Simulation summary

| Compound | Symmetry | Case | Method | Electronic density of states near the Fermi level (within about 0.2 eV) [states/eV per atom] |
|---|---|---|---|---|
| WAsI | P-6m2 | at p = 2 GPa | revPBE | 0.717 |